hybrid DFT (HSE06) predicts that a gadolinium substitutional on aluminum in wurtzite AlN (space group P6₃mc) (neutral) has a shortest Gd–N distance around Gd (×3) of 2.15 Å, a radial force constant kr between Gd and each of its 3 nearest N neighbours of 13.0 eV/Å², a separation between gadolinium and its 4th closest neighboring nitrogen atom of 2.21 Å and a Gd–N stretching force constant for the 4th nearest N atom of 9.7 eV/Å².